| crystal | system | theory | remark | result |
|---|---|---|---|---|
| Si(100)-(2×1), with one H on each dimer atom | etch step (*Si)2(*SiH)Si(OCH3) + HCl(g) → (*Si)2SiCl(OCH3) + *SiH2 (HCl breaking the Si-Si dimer bond), 1.18 nm² cell | RPBE//r²SCAN+rVV10 | r2SCAN+rVV10 missed its lab check on barriers | ΔE‡ relative to the adsorbed reactants 1.43 eV; E(TS) − E(separated reactants) 1.38 eV; reverse activation energy 1.63 eV |
| amorphous HfF4 | ligand transfer F* + SnCl4 → Cl* + SnFCl3, which hands Cl to a top Hf atom (originally bonded to 6 F), 1.39 nm² cell | HSE06-D3(BJ)//r²SCAN+rVV10 | r2SCAN+rVV10 missed its lab check on barriers; a higher saddle may lie on the way; a lower path may exist; one site of one small amorphous model | intrinsic barrier from the adsorbed state 0.31 eV; energy of the transition state relative to the isolated reactants -0.43 eV; ETS − E_products(ads) 0.00 eV; maximum energy climb along the path through desorption, from any state to a later one 1.28 eV |
| dimerized Si₀.₅Ge₀.₅(100)-(2×1) with all dimer atoms singly capped by hydrogen | etch step (*Ge)(*Si)Ge(OH)2 + H2O(g) → (*Si)Ge(OH)3 + *GeH (H2O breaking the Ge-Ge back bond; once the site has reacted with 1 H2O), at the Ge initially bonded to O at 1.79 and 1.80 Å, Si at 2.40 Å and Ge at 2.44 Å, breaking its 2.44 Å bond, 1.22 nm² cell | HSE06-D3(BJ)//r²SCAN+rVV10 with a ωB97M-V cluster correction | r2SCAN+rVV10 missed its lab check on barriers; one random arrangement of the alloy | ΔE‡ relative to the adsorbed reactants 1.81 eV; E(TS) − E(separated reactants) 1.35 eV; reverse activation energy 1.12 eV |
| β-Si₃N₄(0001) slab capped with 6.0 NH₂/nm² and 6.0 NH/nm² | etch step (*N)2(*NH)Zr(NH2) + HF(g) + H2O(g) → (*N)2(*NH)ZrF + H2O(g) + NH3(g) (HF replacing NH2, with H2O as the proton's relay; Zr in place of the reacting Si atom; the site also has a dative bond to *NH), 1.50 nm² surface cell | r²SCAN+rVV10 | this method missed its lab check on barriers; a barrierless path may exist; a higher saddle may lie on the way; the saddle covers only a later part of the step; the saddle may be that of another motion | activation energy relative to an intermediate 0.34 eV; E(TS) − E(separated reactants) -2.28 eV; overall activation barrier including desorption (largest uphill energy difference from any state to a later one) 1.21 eV |